DFT results

| Formula | Symmetry | System | Functional | Remark | Result |
|---|---|---|---|---|---|
| HfZrGe2O8 | I-4 | neutral Zr_Ge defect (site 1 of 2), 24-atom simulation cell | DFT (PBE) | - | mean outward relaxation of the nearest neighbours around the defect 0.186 Å; maximum change in position of a host atom 0.190 Å |
| TiVO4 | P1 | neutral V-on-Ti antisite, 36-atom cell | DFT (PBEsol) | - | mean outward relaxation of the nearest neighbours around the defect -0.030 Å; maximum change in position of a host atom 0.094 Å |
| TlPbI3 | Cmcm | neutral V_I defect (site 2 of 2), 30-atom simulation cell | r2SCAN meta-GGA | - | mean outward relaxation of the nearest neighbours around the defect -0.112 Å; maximum change in position of a host atom 0.364 Å |
| CdHgSe2 | P3m1 | neutral V_Hg defect, 36-atom simulation cell | DFT (PBE) | - | mean outward relaxation of the nearest neighbours around the defect -0.182 Å; maximum change in position of a host atom 0.188 Å |
| HfZrCrN3 | P3m1 | neutral Cr vacancy, 24-atom cell | DFT (PBE) | - | mean outward relaxation of the nearest neighbours around the defect 0.094 Å; maximum change in position of a host atom 0.100 Å |
| NaAlSi | P4/nmm | neutral Na_Al defect, 24-atom simulation cell | r2SCAN meta-GGA | - | mean outward relaxation of the nearest neighbours around the defect 0.149 Å; maximum change in position of a host atom 0.168 Å |
| HfS2 | - | neutral S_Hf defect in a sheet, 36-atom simulation cell | DFT-LDA | doubtful | mean outward relaxation of the nearest neighbours around the defect -0.097 Å |
| Re2MoO9 | Cmmm | neutral V_Re defect, 24-atom simulation cell | DFT (PBEsol) | - | mean outward relaxation of the nearest neighbours around the defect -0.143 Å; maximum change in position of a host atom 0.686 Å |